Simulation summary

With HSE12s, we obtain for TaWS4 in R3m a DOS within ~0.4 eV of E_F of 0.299 states/eV per atom.

Calculations on the point defect Ni_Pd (site 2 of 3) in Y2Pd4CuGa3 in C222 (1 in 12) with HSE yield a DOS within ~0.4 eV of E_F of 0.408 states/eV per atom.

Calculations on the point defect Ta_Zr in ZrTiSn in P4/nmm (1 in 8) with OFR2 yield a DOS within ~0.4 eV of E_F of 0.910 states/eV per atom.

Calculations on Ti5In2Sb in I4/mmm with r2SCAN+SOC yield a DOS within ~0.4 eV of E_F of 0.846 states/eV per atom.

Calculations on the point defect Bi_Nb (site 1 of 2) in ordered Ta0.25Nb0.75N in Imm2 (8.33% Bi) with r²SCAN yield a DOS within ~0.4 eV of E_F of 0.134 states/eV per atom.

Calculations on GaAl2N2P in P3m1 with DFT-LDA yield a DOS within ~0.4 eV of E_F of 0.087 states/eV per atom.

Calculations on Zr6PdSn2 in P31m with mBEEF yield a DOS within ~0.4 eV of E_F of 0.963 states/eV per atom.

Calculations on the point defect Pt_i^{0} in SrZr2Pt2 in I4/mmm (25-atom cell) with GGA-PBEsol yield a DOS within ~0.4 eV of E_F of 0.560 states/eV per atom.

With HSE, we obtain for the point defect W_Ba in EuGe2-type barium disilicide (1 in 9) a DOS within ~0.4 eV of E_F of 0.357 states/eV per atom.

Calculations on the point defect Au_Al^{0} (next to 2 Al) in La3AuAl3 in C2/m (42-atom cell) with v2-sregTM yield a DOS within ~0.4 eV of E_F of 0.673 states/eV per atom.

With AM05, we obtain for Ba3ZrTa2O9 in P4/mmm a DOS within ~0.4 eV of E_F of 0.191 states/eV per atom.

With r2SCAN-L, we obtain for the point defect W_Hf in ScHfPt4In2 in P-6m2 (1 in 4) a DOS within ~0.4 eV of E_F of 0.499 states/eV per atom.

Calculations on the point defect V_B^{0} (9-fold site) in W3CoB3 in Cmcm (42-atom cell) with HISS yield a DOS within ~0.4 eV of E_F of 0.310 states/eV per atom.

Calculations on Br substituting for Se in Bi3Te2Se2 in C2/m (10% Br) with GGA-PBEsol yield a DOS within ~0.4 eV of E_F of 0.391 states/eV per atom.

Calculations on the point defect Mo_Co in Co2ZrSi2 in I4/mmm (1 in 10) with BLYP yield a DOS within ~0.4 eV of E_F of 0.660 states/eV per atom.

Calculations on CaYNi2As2 in P63/mmc with r2SCAN+rVV10 yield a DOS within ~0.4 eV of E_F of 0.501 states/eV per atom.